Na3H2F (P-3m1) by r²SCAN+D3(BJ) => relative permittivity ε_r (electronic contribution, averaged over directions) 2.465, mean long-wavelength refractive index 1.570, Δn (n_e − n_o) -0.040